Within PBE+D3(BJ), rhombohedral InSe (-1% uniaxial strain along [0001]) is found to have a mean transverse strain of 0.169 %.
InAlO3 (P63/mmc) was studied in GW (G0W0@PBE), where its calculated band gap equals 4.08 eV.
Within DFT-PBEsol, K4CdP2 (R-3m) (+1.6% uniaxial strain along [11-20]) is found to have an energy relative to the unstrained cell of 0.707 meV/atom and a uniaxial stress, positive in tension of 0.403 GPa.
Mg2CdGe3O6 (Cm) (at 3 GPa) was studied in HSE06@PBE, where its calculated band gap equals 2.38 eV.
Within r2SCAN+D3(BJ)-ATM, VNbS2Se2 (P3m1) is found to have a density of states within about 0.2 eV of the Fermi level of 0.462 states/eV per atom, a spin polarisation near the Fermi level of 9.76 % and a largest spin moment on one atom of 0.947 μB.
Within SevenNet-0 (machine-learned potential), Pt3NiGe2Si2 (Pm) (+1.2% uniaxial strain along [010]) is found to have a volume of 15.4 Å³/atom.
Within DFT-PBEsol, LaSO (Cmce) (+0.75% uniaxial strain along [100]) (remark: doubtful) is found to have a hole mass (harmonic mean over directions) of 0.855 m_e.
SnGeSbGaTe5 (P3m1) was studied in rVV10, where its lattice constant a equals 4.340 Å, its lattice constant c equals 17.18 Å, its density equals 6.050 g/cm³ and its mean distance to the nearest neighbour equals 3.018 Å.
Within DFT-HSE06, BaSrHfPbO6 (Pmmm) (on the lattice of BaSrHfTiO6) is found to have a calculated smallest direct gap of 4.386 eV.
Within DFT-PBEsol, Pd3Ni5Ge2Si2 (P3m1) is found to have a density of states within about 0.4 eV of the Fermi level of 0.467 states/eV per atom.
ZrMoP2 (Imm2) (+1% uniaxial strain along [001]) was studied in optB88-vdW, where its calculated band gap equals 0.00 eV.
ordered Hf0.25Zr0.75N (Pm-3m) was studied in PET-OMAD-S (machine-learned potential), where its volume equals 11.7 Å³/atom.
Y3NiAlS7 (P63) (spins alternating (0001) planes) was studied in DFT-PBE, where its density equals 3.924 g/cm³ and its mean distance to the nearest neighbour equals 2.432 Å.
Within DFT-r2SCAN, Ag2Cu2PF (P4mm) (at 15 GPa) is found to have a density of states within about 0.2 eV of the Fermi level of 0.196 states/eV per atom.
In3Al3P2Sb4 (P3m1) (at 2 GPa) was studied in DFT-PBEsol, where its volume equals 27.8 Å³/atom.
Within DFT-r2SCAN, KLiS2 (P3m1) is found to have a hole mass (harmonic mean over directions) of 1.234 m_e.
AlB3N4 (Imm2) was studied in PBE+D3(BJ), where its lattice constant a equals 2.639 Å, its lattice constant b equals 12.72 Å, its lattice constant c equals 4.710 Å, its density equals 2.424 g/cm³, its mean distance to the nearest neighbour equals 1.500 Å and its shortest distance from Al to its first shell of neighbours equals 1.663 Å.
Within DFT-PBE, W2MoTaS8 (P-6m2) (remark: doubtful: it includes the strain energy of another functional's geometry) is found to have a formation energy of -0.92 eV/atom.
Within DFT (LDA), CdSc2SnO6 (P-6m2) is found to have a formation energy of -2.45 eV/atom.
ordered FeSn0.25Si0.75 (R3) was studied in SevenNet-0 (machine-learned potential), where its shear modulus (Hill average) equals 45.62 GPa, its Young's modulus (Hill average) equals 124.3 GPa, its elastic constant C11 equals 205.7 GPa, its elastic constant C12 equals 112.7 GPa, its elastic constant C13 equals 124.0 GPa and its elastic constant C33 equals 232.7 GPa.
Within PET-OMat-S (machine-learned potential), GePbCSn (Pmm2) is found to have a formation energy of 0.77 eV/atom.
NbMoN2 (P-3m1) (+2% biaxial strain in the (10-10) plane, other dimensions held) was studied in DFT-PBE, where its calculated band gap equals 0.00 eV.
NbW3CrN5 (P3m1) was studied in DFT-r2SCAN, where its net magnetic moment equals 0.17 μB/atom.
ordered W0.5Mo0.5 (Cmmm) (-3% biaxial strain in the (001) plane) was studied in EAM (force field), where its volume equals 15.3 Å³/atom.